First-principles data

formula; space group; case; functional; remark; result
SrPd2Bi; Pna21; (100) surface, 11.6 Å film; WC; -; N(E) within ~0.2 eV of EF 0.314 states/eV per atom
Pd₄Pt₄Mg; I4/mmm, tetragonal; (110)-oriented surface, film thickness 11.8 Å; MVS; -; N(E) within ~0.2 eV of EF 1.164 states/eV per atom
NbZr₂; -; thin (100)-oriented layer, ~8 Å thick, outermost Nb replaced by Ta; v2-sregTM; -; N(E) within ~0.2 eV of EF 1.456 states/eV per atom
ZrAgAl; Cmcm; (001) surface, 10.8 Å film; DFT (r2SCAN); -; N(E) within ~0.2 eV of EF 0.611 states/eV per atom
Zr6PdSe2; P-62m; (10-10) surface, 19.3 Å film; DFT (r2SCAN); -; N(E) within ~0.2 eV of EF 0.807 states/eV per atom
Al₃AgNi₂; P3m1, trigonal; -; DFT (PBEsol); -; "N(E) within ~0.2 eV of EF 0.432 states/eV per atom; VRH shear modulus G 47.56 GPa; VRH Young's modulus 127.0 GPa; elastic stiffness constant C11 186.8 GPa; elastic stiffness constant C12 106.6 GPa; elastic stiffness constant C13 77.68 GPa"
InNiPtHf; -; thin (110)-oriented layer, ~9 Å thick, outermost In replaced by Cd; rMS-RPBEl; -; N(E) within ~0.2 eV of EF 0.533 states/eV per atom
Au₂MnMg; P4/mmm, tetragonal; (110)-oriented surface, film thickness 11.3 Å; DFT (LDA); -; "N(E) within ~0.2 eV of EF 0.474 states/eV per atom; spin polarization near EF -38.20 %; maximum local spin moment 3.836 μ_B"
NiSr₂Ge₂; C2/m, monoclinic; -; DFT (PBEsol); -; N(E) within ~0.2 eV of EF 0.650 states/eV per atom
La3Ni7Cu2; C2/m; (100) surface, 12.3 Å film; HISS; -; N(E) within ~0.2 eV of EF 0.400 states/eV per atom
Ti₃HfSi₄; Pmc2₁, orthorhombic; (010)-oriented surface, film thickness 10.1 Å; DFT (r2SCAN); -; N(E) within ~0.2 eV of EF 0.689 states/eV per atom
PtCu3; I4/mmm; (100) surface, 9.3 Å film; r2SCAN+D3(BJ)+SOC; doubtful; N(E) within ~0.2 eV of EF 0.298 states/eV per atom
CaNiAsN; P4/nmm; -; hybrid DFT (HSE06); -; N(E) within ~0.2 eV of EF 0.331 states/eV per atom
Mn₃Ta₂Hf; P4/mmm, tetragonal; -; r2SCAN+rVV10; -; "N(E) within ~0.2 eV of EF 0.537 states/eV per atom; spin polarization near EF -48.45 %; maximum local spin moment 0.286 μ_B"
PtIr₂; I4/mmm, tetragonal; (100)-oriented surface, film thickness 8.2 Å; MS-B86bl; -; N(E) within ~0.2 eV of EF 1.288 states/eV per atom
indium bismuthide (InBi); P-6m2, hexagonal; (11-20)-oriented surface, film thickness 8.6 Å; DFT (PBEsol); doubtful; N(E) within ~0.2 eV of EF 0.523 states/eV per atom